Simulation summary

O2 adsorbed on Ru/Si-terminated CsCl-type RuSi(110) was studied in rev-vdW-DF2, where its zero-point energy change on adsorption (ΔZPE) equals 0.03 eV, its q_Bader(ads) equals -1.30 e, its adsorption-induced work function change at a coverage of one adsorbate per 0.97 nm² equals 0.32 eV and its ω_max of the adsorbate (harmonic) equals 564 cm⁻¹.

Within rev-vdW-DF2, a 2-atom W cluster on CH3-terminated Si(111), with one CH3 per top-layer Si atom (no chemical reaction with the support) (remark: the same calculation in r2SCAN+rVV10 missed its lab check) is found to have an energy of the heaped or upright form less the flat-lying form of -0.03 eV.

the reaction Ti(HBr)(NH)Br3* → Ti(NH)Br3* + HBr* on N/Ti-terminated TiN(100) was studied in harmonic transition-state theory on rev-vdW-DF2 (remark: this method missed its lab check on barriers; freeing the products takes more than this barrier; a reactant or product has no intact minimum), where its log10 k_f(200 °C) in s⁻¹ equals 11.2, its log10 k_f(300 °C) in s⁻¹ equals 11.3 and its log10 k_f(400 °C) in s⁻¹ equals 11.4.

Within r2SCAN+rVV10, bis(cyclopentadienyl)dimethylhafnium adsorbed on a full inhibitor layer of acetylacetone (enol) (bound by Hacac + OH* → C5H7O2* + H2O; 3.3 per nm²) on amorphous HfO2 with 6.7 OH/nm² (1.19 nm² of surface per supercell) (remark: one patch of a glass that a learned potential made) is found to have a minimum molecule–inhibitor H–H distance of 2.21 angstrom, an elevation of the precursor's Hf above the highest non-hydrogen atom of the undisturbed layer of 2.5 angstrom and a net Bader charge on the adsorbed molecule of 0.00 e.

Within vdW-DF2, AlMe2Cl adsorbed on bare θ-TaN(0001), ending in Ta (coverage 1.12 per nm², reacted: split into AlC2H4 (on Ta), 2 × H (on Ta) and Cl (on Ta), 1 Al-Cl and 2 C-H bonds opened) (remark: the same calculation in r2SCAN+rVV10 missed its lab check; counts from the monomer, though the vapour can be largely dimers; the surface is metastable, as it has a lower form; other products may be lower) is found to have an E_ads for reactive adsorption from the gas phase (negative if exothermic) of -4.11 eV.

the reaction Ru(CH3CH(CH2)CH3)Cl(CO)3* → RuCl(CO)3* + CH3CH(CH2)CH3* on Al-terminated RuAl(100) was studied in RPBE//rev-vdW-DF2, where its E_TS − E_IS, with the adsorbed reactant as initial state equals 0.56 eV.

a free-standing (101) slab of tetragonal (P42/nmc) ZrO2 with 5 cation layers (orientation given for a 3.6 × 3.6 × 5.2 Å bulk cell, each surface carrying 2 adsorbed H2O per 45 Å²) was studied in one-shot HSE06 on r2SCAN+rVV10 orbitals and geometries (remark: not checked against measurements), where its energy measured from the monoclinic (P21/c) bulk and a reservoir of free H2O at 0 K equals 181.4 meV per cation and its energy of the parent bulk crystal relative to the bulk monoclinic (P21/c) phase equals 96.6 meV per cation.

A Ru atom (in a molecule with no bond to the surface; bonded to 10 C) of intact adsorbed Ru(EtCp)2 on amorphous InGaZnO4 with 6.9 OH groups/nm² (surface concentration Γ = 0.86 nm⁻²) was studied in r2SCAN ΔSCF on r2SCAN+rVV10 geometries (remark: its lab check passed, but had no case like this; one small patch, and a learned potential made the glass; the surface is metastable, as it has a lower form; its calibration, in a metal, may not carry over; less sure for a transition metal in a compound), where its Ru 3d5/2 XPS binding energy referred to the vacuum level of the surface before adsorption and calibrated to a single measured peak equals 285.18 eV.

Within RPBE, F impurity at the Sigma 11 (113) symmetric tilt boundary about [1-10] in fcc Rh (A = 0.84 nm² per solute) (remark: only its sign in r2SCAN was checked against measurements) is found to have a Δ(2γ_int) per solute atom in the Rice-Wang model, solute in the as-cleaved position (negative = embrittling) of -2.52 eV.

Within DFT-r2SCAN, an O atom (neighbours In at 2.09 Å (which has 3 O), In at 2.12 Å (6 O), In at 2.14 Å (5 O); 2.69 Å from the defect) at an O vacancy (charge +1; the missing O was bonded to 3 In; nearest metals In at 1.9 Å, In at 2.1 Å, In at 2.3 Å, In at 3.4 Å and In at 3.4 Å) in amorphous In-Ga oxide (In:Ga = 2:1) (remark: a learned potential made the glass; this form is never the stable one in HSE06) is found to have a local s spin magnetization inside the PAW sphere of 0.006 electrons and an on-site p spin magnetisation within the PAW radius of 0.046 electrons.

Within harmonic transition-state theory on r2SCAN+rVV10//rev-vdW-DF2, decomposition of adsorbed CH2NH2 to adsorbed CH2 and adsorbed NH2 on Ni/Si-terminated NiSi(111) (remark: the same calculation in rev-vdW-DF2 missed its lab check on barriers) is found to have a log10 k_f(200 °C) in s⁻¹ of 2.3, a log10 k_f(300 °C) in s⁻¹ of 4.3, a log10 k_f(400 °C) in s⁻¹ of 5.7 and a log10(k_rev/s⁻¹) at 300 °C, per site at unit coverages of -5.5.

the aqueous cleavage of the Ge-O bond of GeCl(OH)2-OGeH3 (a cluster model of GeO2) by F⁻ (3 further explicit waters, etchant at 1 mol/L, associative path) was studied in ωB97M-V/C-PCM//B3LYP-D4 (remark: this method missed its lab check), where its effective activation Gibbs energy at 25 °C (maximum rise above the lowest preceding minimum, reactants included) equals 57.4 kJ mol⁻¹ and its log10 of the pseudo-first-order Eyring rate constant per bond in s⁻¹ at 25 °C and 1 mol/L etchant equals 2.7.